r2SCAN meta-GGA gives a sheet of Bi$_{2}$Sb$_{4}$Te$_{9}$ an EA of 4.33 eV. DFT-LDA predicts that L10 AlTi(110) surface (17.9 Å film) has a calculated energy band gap of 0.00 eV. In the lab, bulk AlTi (phase not stated) shows a band gap of 0 eV (metallic, no gap). AM05 gives a Se-on-N substitution (site 3 of 4) in alpha-N$_{4}$Si$_{3}$ (1 in 16) a cell spin magnetic moment of 1 μB and a highest spin moment of any atom of 0.081 μB. DFT-LDA predicts that ScSn$_{3}$(0001) surface (P6$_{3}$/mmc) (8.4 Å film) (remark: doubtful: it includes the strain energy of another functional's geometry) has a specific surface energy of 0.49 J m-2. HSEsol gives BaO$_{6}$SnSrZr (P4$_{2}$/mmc) a calculated energy band gap of 5.19 eV. SevenNet-l3i5 (machine-learned potential) gives pseudobrookite MgO$_{5}$Ti$_{2}$(001) surface (15.0 Å film) a specific surface energy of 1.05 J m-2. DFT-LDA predicts that Ga substituting for Si (site 2 of 3) in Ge7Si3 (Cm) (1 in 9) has a substitution energy E$_{sub}$ of 0.27 eV. DFT (PBE) predicts that SiSr$_{2}$(010) surface (Pnma) (10.2 Å film) has a calculated energy band gap of 0.17 eV. HSE06 hybrid DFT predicts that the neutral In vacancy in As$_{3}$GaIn$_{2}$ (Cm) (30-atom cell) (remark: doubtful: the step to a band edge, which was taken from another method's bands, may not hold here) has a calculated gap between the highest occupied and lowest unoccupied levels of 0.000 eV. revTPSS gives a neutral Si-on-Pt antisite in tetragonal Pt$_{2}$Si (24-atom cell, Si-rich) (remark: doubtful: it includes the strain energy of another functional's geometry) an energy of formation of 1.10 eV. r2SCAN meta-GGA predicts that the neutral H interstitial in luzonite AlAs$_{4}$Ga$_{3}$ (P$\bar{4}$3m) (64-atom cell, from the pure elements) (remark: doubtful) has an energy of formation of 1.96 eV. DFT (PBEsol) gives Ag$_{2}$CdO$_{4}$Ti (P$\bar{3}$m1) a lattice parameter a of 3.127 Å and a cell parameter along the c axis of 12.67 Å. DFT (PBE) gives a Pd-on-Ru substitution in Al$_{6}$Cu$_{2}$Ru (P$\bar{3}$m1) (1 in 4) a lattice parameter a of 4.085 Å, a cell parameter along the c axis of 10.29 Å, an average distance from the dopant site to its 8 nearest neighbors of 2.588 Å and a volume change per atom of 0.170 %. PBE+D3 predicts that rock salt CSi has a D(E) averaged from about 0.2 eV below to about 0.2 eV above E$_{F}$ of 0.160 states/eV per atom and a mean Fermi speed of 5.221 10⁵ m/s. DFT (PBE) predicts that the (110) surface of monoclinic Cr3Se4 (C2/m) (7.0 Å film) has a workfunction of 4.84 eV. DFT (PBE) gives Co$_{2}$HfSc(110) surface (Fm$\bar{3}$m) (4.4 Å film) a workfunction of 3.67 eV.